DFT results

| compound | space group | case | method | result |
|---|---|---|---|---|
| HgMg2SeTe2 | P3m1 | +1.2% biaxial strain in the (0001) plane | GW (G0W0 from PBE) | calculated energy band gap 0.86 eV |
| Ga1 In6 Sb7 | R3m | - | SevenNet-0 (machine-learned potential) | K0 37 GPa |
| Bi1 Sb1 Tl2 | P4/mmm | -2% uniaxial strain along [001] | PBEsol | a-axis length 4.767 Å; cell length c 5.075 Å; ρ 10.65 g/cm3; average nearest-neighbor distance 3.371 Å; minimum distance from Tl to its nearest neighbors 3.371 Å; first-shell Tl bond distance (max.) 3.481 Å |
| Br4 K1 Li1 Pd1 | Pmmm | - | PBE | minimum optical phonon frequency ω_min at the Γ point (imaginary modes negative) -147.1 1/cm |
| Au1 In2 Sb1 Sn2 | R3m | - | rev-vdW-DF2 | near-Fermi-level density of states (DOS, window half-width ≈ 0.2 eV) 0.455 states/eV per atom |
| BiCrTiO5 | C2/m | - | PBE+U | E_f -2.36 eV/atom |
| Ba1 P2 Pd2 | P4/mmm | - | MACE-MPA-0 (machine-learned potential) | E_f -0.81 eV/atom |
| Sb1 Sn1 Te4 Y1 | - | nanosheet, on the lattice of SnBiSbTe4 | HSE03 | calculated minimum direct band gap 0.798 eV |